Calculated properties

Calculations on ScTa5C5 (space group C2/m) with r2SCAN yield an elastic constant C11 of 542 GPa, an elastic constant C12 of 138 GPa, an elastic constant C13 of 175 GPa, an elastic constant C22 of 555 GPa, an elastic constant C23 of 124 GPa and an elastic constant C33 of 538 GPa.

Calculations on Sr2CuO4 (space group I4/mmm) with r2SCAN yield an elastic constant C11 of 226 GPa, an elastic constant C12 of 63.7 GPa, an elastic constant C13 of 70.1 GPa, an elastic constant C33 of 231 GPa, an elastic constant C44 of 57.2 GPa and an elastic constant C66 of 64.6 GPa.

With r2SCAN+U, we obtain for KVO(PO4) (space group P212121, no. 19) an elastic constant C11 of 72.9 GPa, an elastic constant C12 of 17.7 GPa, an elastic constant C13 of 22.6 GPa, an elastic constant C22 of 56.3 GPa, an elastic constant C23 of 40.1 GPa and an elastic constant C33 of 74.1 GPa.

Calculations on Fe2Ni3 (space group R-3m, no. 166) with r2SCAN yield an elastic constant C11 of 328 GPa, an elastic constant C12 of 134 GPa, an elastic constant C13 of 112 GPa, an elastic constant C33 of 387 GPa, an elastic constant C44 of 57.7 GPa and an elastic constant C14 of -37.8 GPa.

With r2SCAN, we obtain for NbFe2B4 (space group Immm, no. 71) an elastic constant C11 of 549 GPa, an elastic constant C12 of 134 GPa, an elastic constant C13 of 92.5 GPa, an elastic constant C22 of 427 GPa, an elastic constant C23 of 129 GPa and an elastic constant C33 of 503 GPa.

Calculations on SrCoAgP (space group P4/nmm, no. 129) with r2SCAN yield an elastic constant C11 of 140 GPa, an elastic constant C12 of 39.6 GPa, an elastic constant C13 of 35.3 GPa, an elastic constant C33 of 91.3 GPa, an elastic constant C44 of 11.2 GPa and an elastic constant C66 of 61.3 GPa.

With r2SCAN, we obtain for YCu4Si2 (space group Cmmm, no. 65) an elastic constant C11 of 234 GPa, an elastic constant C12 of 110 GPa, an elastic constant C13 of 46.1 GPa, an elastic constant C22 of 194 GPa, an elastic constant C23 of 106 GPa and an elastic constant C33 of 229 GPa.

Calculations on Ca2SnBi6 (space group C2/m, no. 12) with r2SCAN+rVV10 yield an elastic constant C11 of 53.2 GPa, an elastic constant C12 of 22.4 GPa, an elastic constant C13 of 21.4 GPa, an elastic constant C22 of 62.5 GPa, an elastic constant C23 of 40.0 GPa and an elastic constant C33 of 60.2 GPa.

Calculations on SrGe2O5 (space group Cmce) with r2SCAN yield an elastic constant C11 of 332 GPa, an elastic constant C12 of 90.0 GPa, an elastic constant C13 of 48.8 GPa, an elastic constant C22 of 282 GPa, an elastic constant C23 of 45.6 GPa and an elastic constant C33 of 180 GPa.

Calculations on YCu2Sn (space group P63/mmc, no. 194) with r2SCAN yield an elastic constant C11 of 166 GPa, an elastic constant C12 of 76.8 GPa, an elastic constant C13 of 67.6 GPa, an elastic constant C33 of 113 GPa and an elastic constant C44 of 46.9 GPa.

With r2SCAN+rVV10, we obtain for Cu2U3O8(CO3)2(OH)2·4H2O (space group P-1, no. 2) an elastic constant C24 of 9.7 GPa, an elastic constant C25 of 8.2 GPa, an elastic constant C26 of 10.0 GPa, an elastic constant C34 of 14.8 GPa, an elastic constant C35 of 9.1 GPa and an elastic constant C36 of 7.3 GPa.

Calculations on Ag2Zn2Al (space group C2/c, no. 15) with r2SCAN yield an elastic constant C44 of 35.1 GPa, an elastic constant C55 of 41.6 GPa, an elastic constant C66 of 51.1 GPa, an elastic constant C15 of -6.4 GPa, an elastic constant C25 of -3.3 GPa and an elastic constant C35 of -6.5 GPa.

With r2SCAN, we obtain for YGa4 (space group Imma) an elastic constant C44 of 38.6 GPa, an elastic constant C55 of 25.6 GPa and an elastic constant C66 of 48.8 GPa.

With r2SCAN+rVV10, we obtain for C3H14FGe2InN2O7 (space group P-1, no. 2) an elastic constant C45 of -0.7 GPa, an elastic constant C46 of -5.0 GPa and an elastic constant C56 of 3.1 GPa.

Calculations on SrNiN3 (space group C2/m, no. 12) with r2SCAN yield an elastic constant C11 of 102 GPa, an elastic constant C12 of 27.8 GPa, an elastic constant C13 of 21.7 GPa, an elastic constant C22 of 51.5 GPa, an elastic constant C23 of 28.1 GPa and an elastic constant C33 of 115 GPa.

With r2SCAN, we obtain for Zr2CTe (space group P63/mmc) an elastic constant C11 of 253 GPa, an elastic constant C12 of 76.9 GPa, an elastic constant C13 of 86.7 GPa, an elastic constant C33 of 272 GPa and an elastic constant C44 of 111 GPa.

With r2SCAN, we obtain for LaCoRuSi2 (space group I-4m2, no. 119) an elastic constant C11 of 264 GPa, an elastic constant C12 of 101 GPa, an elastic constant C13 of 77.1 GPa, an elastic constant C33 of 139 GPa, an elastic constant C44 of 93.6 GPa and an elastic constant C66 of 112 GPa.

With r2SCAN+rVV10, we obtain for Cs5Nb2S4Br9 (space group Immm, no. 71) an elastic constant C11 of 30.3 GPa, an elastic constant C12 of 8.3 GPa, an elastic constant C13 of 6.2 GPa, an elastic constant C22 of 29.7 GPa, an elastic constant C23 of 14.5 GPa and an elastic constant C33 of 26.4 GPa.

Calculations on NiAl2TeO6 (space group C2/c, no. 15) with r2SCAN+U yield an elastic constant C11 of 201 GPa, an elastic constant C12 of 103 GPa, an elastic constant C13 of 79.7 GPa, an elastic constant C22 of 163 GPa, an elastic constant C23 of 64.2 GPa and an elastic constant C33 of 256 GPa.

With r2SCAN, we obtain for Ca2YBiO6 (space group R-3) an elastic constant C11 of 243 GPa, an elastic constant C12 of 101 GPa, an elastic constant C13 of 70.9 GPa, an elastic constant C33 of 169 GPa, an elastic constant C44 of 67.6 GPa and an elastic constant C14 of -7.1 GPa.

Calculations on CaLa3Y2Se6 (space group C2/m, no. 12) with r2SCAN+rVV10 yield an elastic constant C44 of 62.7 GPa, an elastic constant C55 of 62.4 GPa, an elastic constant C66 of 42.9 GPa, an elastic constant C15 of -28.2 GPa, an elastic constant C25 of 28.9 GPa and an elastic constant C35 of -0.3 GPa.

With r2SCAN, we obtain for ScTi2Cu6 (space group R-3m) an elastic constant C11 of 235 GPa, an elastic constant C12 of 121 GPa, an elastic constant C13 of 75.9 GPa, an elastic constant C33 of 162 GPa, an elastic constant C44 of 35.3 GPa and an elastic constant C14 of 1.4 GPa.

With r2SCAN+U+rVV10, we obtain for Mn3F8·12H2O (space group P-1, no. 2) an elastic constant C44 of 12.3 GPa, an elastic constant C55 of 13.6 GPa, an elastic constant C66 of 11.6 GPa, an elastic constant C14 of 2.1 GPa, an elastic constant C15 of -4.8 GPa and an elastic constant C16 of -4.2 GPa.

With r2SCAN+rVV10, we obtain for Cs3InO3 (space group P21/c, no. 14) an elastic constant C11 of 52.6 GPa, an elastic constant C12 of 29.9 GPa, an elastic constant C13 of 35.5 GPa, an elastic constant C22 of 44.2 GPa, an elastic constant C23 of 21.4 GPa and an elastic constant C33 of 58.5 GPa.

With r2SCAN, we obtain for ZnIn2Ga3 (space group Cm, no. 8) an elastic constant C46 of 2.5 GPa.

With r2SCAN, we obtain for Sc8Ge3PS4 (space group R-3m, no. 166) an elastic constant C11 of 160 GPa, an elastic constant C12 of 49.7 GPa, an elastic constant C13 of 56.4 GPa, an elastic constant C33 of 158 GPa, an elastic constant C44 of 73.9 GPa and an elastic constant C14 of -13.7 GPa.

Calculations on TiRh4Al5 (space group P4/mmm, no. 123) with r2SCAN yield an elastic constant C11 of 325 GPa, an elastic constant C12 of 106 GPa, an elastic constant C13 of 132 GPa, an elastic constant C33 of 236 GPa, an elastic constant C44 of 125 GPa and an elastic constant C66 of 109 GPa.

Calculations on ordered Hf0.25Zr0.75As0.5P0.5 (space group P3m1, no. 156) with r2SCAN yield an elastic constant C11 of 212 GPa, an elastic constant C12 of 89.4 GPa, an elastic constant C13 of 97.5 GPa, an elastic constant C33 of 247 GPa, an elastic constant C44 of 124 GPa and an elastic constant C14 of -0.1 GPa.

With r2SCAN, we obtain for Fe3Co (space group P-1, no. 2) an elastic constant C11 of 314 GPa, an elastic constant C12 of 141 GPa, an elastic constant C13 of 121 GPa, an elastic constant C22 of 344 GPa, an elastic constant C23 of 110 GPa and an elastic constant C33 of 369 GPa.

Calculations on BaCo2Al9 (space group P6/mmm, no. 191) with r2SCAN yield an elastic constant C11 of 170 GPa, an elastic constant C12 of 50.9 GPa, an elastic constant C13 of 44.9 GPa, an elastic constant C33 of 183 GPa and an elastic constant C44 of 84.0 GPa.

Calculations on ordered Hg0.5Cd0.5S (space group P21/m, no. 11) with r2SCAN+rVV10 (remark: elastically unstable) yield an elastic constant C46 of -12.6 GPa.

With r2SCAN, we obtain for Ca2GaSn2 (space group C2/m, no. 12) an elastic constant C44 of 22.9 GPa, an elastic constant C55 of 24.8 GPa, an elastic constant C66 of 12.0 GPa, an elastic constant C15 of -1.0 GPa, an elastic constant C25 of 3.3 GPa and an elastic constant C35 of 1.1 GPa.